First-principles data

W2VNbSi2C6 (Cm) by PET-OMAD-S (machine-learned potential) => shear modulus (Hill average) 55.69 GPa, Young's modulus (Hill average) 153.9 GPa, highest zone-centre vibration of the computed cell 792.1 cm⁻¹, Poisson's ratio (Hill average) 0.382, longitudinal speed of sound in a polycrystal 6.238 km/s, transverse speed of sound in a polycrystal 2.727 km/s
Hg2Ge2P3As (C2) by PBEsol => shear modulus (Hill average) 34.70 GPa, Young's modulus (Hill average) 89.58 GPa, Poisson's ratio (Hill average) 0.291, longitudinal speed of sound in a polycrystal 4.273 km/s, transverse speed of sound in a polycrystal 2.320 km/s, elastic Debye temperature 271.0 K
Pd12PtCuTa2 (I4/mmm) by PET-OMAD-S (machine-learned potential) => shear modulus (Hill average) 79.93 GPa, Young's modulus (Hill average) 212.4 GPa, elastic constant C11 267.6 GPa, elastic constant C12 169.7 GPa, elastic constant C13 175.0 GPa, elastic constant C33 289.9 GPa
Zr8Ga4BC3 (R-3m) by PET-OMAD-S (machine-learned potential) => shear modulus (Hill average) 72.14 GPa, Young's modulus (Hill average) 179.9 GPa, elastic constant C11 243.7 GPa, elastic constant C12 55.97 GPa, elastic constant C13 80.47 GPa, elastic constant C33 158.6 GPa
NiPtCoFe3 (P4mm) by PET-OMat-S (machine-learned potential) => shear modulus (Hill average) 67.72 GPa, Young's modulus (Hill average) 181.1 GPa, elastic constant C11 263.3 GPa, elastic constant C12 108.0 GPa, elastic constant C13 173.1 GPa, elastic constant C33 244.4 GPa
double perovskite Ba2NaO6I by LDA => shear modulus (Hill average) 57.19 GPa, Young's modulus (Hill average) 143.8 GPa, elastic constant C11 181.8 GPa, elastic constant C12 56.90 GPa, elastic constant C44 53.93 GPa, Poisson's ratio (Hill average) 0.257
SnRhIrHf (I-4m2) by MACE-MPA-0 (machine-learned potential) => shear modulus (Hill average) 73.21 GPa, Young's modulus (Hill average) 195.5 GPa, elastic constant C11 268.5 GPa, elastic constant C12 161.3 GPa, elastic constant C13 158.4 GPa, elastic constant C33 286.5 GPa
Sn6SiGe3 (R3m) by PET-OMAD-S (machine-learned potential) => shear modulus (Hill average) 21.75 GPa, Young's modulus (Hill average) 56.61 GPa, elastic constant C11 80.28 GPa, elastic constant C12 32.02 GPa, elastic constant C13 28.52 GPa, elastic constant C33 88.91 GPa
GaAl3BaO7 (P63) by r2SCAN => shear modulus (Hill average) 86.98 GPa, Young's modulus (Hill average) 221.7 GPa, energy of mixing from BaGa4O7 and BaAl4O7 in the P63/m structure 10.81 meV/atom, Poisson's ratio (Hill average) 0.274, longitudinal speed of sound in a polycrystal 7.757 km/s, transverse speed of sound in a polycrystal 4.325 km/s
Pd4PtNb (Cmmm) by PET-OMat-S (machine-learned potential) => shear modulus (Hill average) 76.14 GPa, Young's modulus (Hill average) 200.2 GPa, Poisson's ratio (Hill average) 0.315, longitudinal speed of sound in a polycrystal 4.724 km/s, transverse speed of sound in a polycrystal 2.458 km/s, elastic Debye temperature 327.2 K
Al2In2PSb3 (Cm) by PET-MAD-S 1.6 (machine-learned potential) => shear modulus (Hill average) 25.08 GPa, Young's modulus (Hill average) 64.61 GPa, Poisson's ratio (Hill average) 0.288, Vickers hardness (empirical estimate) 3.787 GPa, longitudinal speed of sound in a polycrystal 4.209 km/s, transverse speed of sound in a polycrystal 2.296 km/s
Hg4STe3 (P-4m2) by PBEsol => shear modulus (Hill average) 13.64 GPa, Young's modulus (Hill average) 37.20 GPa, elastic constant C11 70.26 GPa, elastic constant C12 27.38 GPa, elastic constant C13 39.84 GPa
Pd3Ge4 (R-3m) by MACE-MPA-0 (machine-learned potential) => shear modulus (Hill average) 16.96 GPa, Young's modulus (Hill average) 48.19 GPa, elastic constant C11 107.1 GPa, elastic constant C12 96.45 GPa, elastic constant C13 83.99 GPa, elastic constant C33 184.1 GPa
IrRuMnGe (F-43m) by PET-OMat-S (machine-learned potential) => shear modulus (Hill average) 92.96 GPa, Young's modulus (Hill average) 244.3 GPa, elastic constant C11 325.2 GPa, elastic constant C12 165.8 GPa, elastic constant C44 103.0 GPa, Poisson's ratio (Hill average) 0.314
Sc4TlIn3Se8 (R-3m) by MACE-MPA-0 (machine-learned potential) => shear modulus (Hill average) 24.23 GPa, Young's modulus (Hill average) 59.37 GPa, elastic constant C11 72.46 GPa, elastic constant C12 13.68 GPa, elastic constant C13 20.25 GPa, elastic constant C33 71.16 GPa
AuRhSr2N (P4/mmm) by PET-OMat-S (machine-learned potential) => shear modulus (Hill average) 33.60 GPa, Young's modulus (Hill average) 86.21 GPa, elastic constant C11 103.4 GPa, elastic constant C12 23.39 GPa, elastic constant C13 32.53 GPa, elastic constant C33 269.2 GPa